[PBEsol on HSE06 geometries] 4H-carborundum, S(C)-O(C), 4H, charge state +1, S = 1/2, hh configuration on the C sublattice, approx. C1 symmetry (remark: probably depends on the cell's size; sensitive to the k-mesh): integrated spin density summed over all C sites = 0.25 electrons, integrated spin density summed over all O sites = 0.02 electrons, integrated spin density summed over all S sites = 0.03 electrons, integrated spin density summed over all Si sites = 0.69 electrons